DFT results

Formula & Symmetry & System & Theory & Remark & Result \\
\hline
La$_{2}$SiO$_{5}$ & C2/c, No. 15 & Zr substituting for La, 8f site at (0.15, 0.12, 0.83), most favorable growth conditions for the defect & r²SCAN with HSE06 band edges & - & formation energy with Fermi level at valence band top (charge +1) -3.63 eV; formation energy with Fermi level at valence band top (charge 0) 1.71 eV; formation energy with Fermi level at valence band top (charge -1) 7.74 eV \\
Zn3GaAlSe6 & R3 & Ga vacancy & r²SCAN with HSE06 band edges & - & zero phonon line (electron capture at charge -2) 0.85 eV; relaxation energy (electron capture at charge -2) 0.40 eV; mean phonon energy (electron capture at charge -2) 28 meV; lower bound on the Huang Rhys factor (electron capture at charge -2) 14.1; classical barrier to nonradiative capture (electron capture at charge -2) 0.13 eV; emission peak if radiative (electron capture at charge -2) 0.46 eV \\
MoSrF$_{6}$ (0001) & R-3, No. 148 & terminated by 3 F, with Mo beneath, from the bulk band edges & HSE06 & - & electron affinity 5.58 eV \\
alpha-PtO$_{2}$ & P6$_{3}$mc, No. 186 & F substituting for O, Wyck. 2a, frac. coords. 0 0 0.11 & r²SCAN+rVV10 with HSE06 band edges & - & unpaired electrons (charge +1) 0.00; unpaired electrons (charge 0) 1; unpaired electrons (charge -1) 0.00 \\
BiSc$_{2}$Sb (10-10) & P6$_{3}$/mmc, No. 194 & terminated by Bi (out of Sc$_{2}$Bi), with 2 Sc (out of Sc$_{2}$Bi) and 2 Sb beneath & r²SCAN+rVV10 & - & surface energy 0.96 J/m² \\
IrRh$_{3}$Sr$_{2}$ (01-12) & R-3m, No. 166 & terminated by half a plane of Rh, with Sr beneath & r2SCAN & - & work function 3.16 eV \\
ordered CdSe$_{0.5}$S$_{0.5}$ (10-10) & P3m1, No. 156 & CdS-terminated, with CdSe beneath, from the bulk band edges & r²SCAN+rVV10 & - & electron affinity 4.82 eV \\
RbBaScSi3O9 & P21/c & F on O's site, site 4e at 0.1 0.71 0.0, in the growth that favours it most & r²SCAN with HSE06 band edges & - & formation energy with Fermi level at valence band top (charge +1) -3.34 eV; formation energy with Fermi level at valence band top (charge -1) 6.91 eV \\
diamond (C) & - & substitutional As atom complexed with a substitutional Mg atom & HSE06 & - & binding energy (positive if they attract) (As_C(+1) + Mg_C(0) → As_C–Mg_C(+1)) 2.70 eV; binding energy (positive if they attract) (As_C(+1) + Mg_C(-1) → As_C–Mg_C(0)) 2.42 eV; binding energy (positive if they attract) (As_C(+1) + Mg_C(-2) → As_C–Mg_C(-1)) 2.10 eV \\
AlTa$_{4}$GeC$_{2}$ (0001) & P-6m2, No. 187 & Ta-terminated, with C, Ta and Al beneath & r2SCAN & - & work function 4.94 eV \\
V2C & P-3m1 & dilute Se solute & r2SCAN & it replaces C; with a chemical potential of -1.68 eV for the replaced atom & heat of solution from its element 2.11 eV \\
YCuSe2 & C2/m & interstitial Se & r²SCAN with HSE06 band edges & further charges may be stable & zero phonon line (hole capture at charge -1) 1.67 eV; relaxation energy (hole capture at charge -1) 0.78 eV; mean phonon energy (hole capture at charge -1) 16 meV; lower bound on the Huang Rhys factor (hole capture at charge -1) 49.4; classical barrier to nonradiative capture (hole capture at charge -1) 0.25 eV; emission peak if radiative (hole capture at charge -1) 0.88 eV \\